Calculated properties

Within DFT (PBEsol), ordered Sr0.5Ca0.5Ag in Fm-3m is found to have a N(E) within ~0.2 eV of EF of 0.762 states/eV per atom, an average vF of 5.846 10⁵ m/s, a Hill-averaged shear modulus GH of 16.24 GPa, an E_Hill of 42.50 GPa, a second-order elastic constant C11 of 55.31 GPa and a second-order elastic constant C12 of 27.76 GPa.
half-Heusler ErPtBi (on the lattice of ErPtSb) was studied in DFT (r2SCAN), where its N(E) within ~0.2 eV of EF equals 2.261 states/eV per atom, its average vF equals 0.294 10⁵ m/s, its DOS spin polarization near EF equals -97.66 % and its largest local magnetic moment (spin contribution) equals 2.929 Bohr magnetons.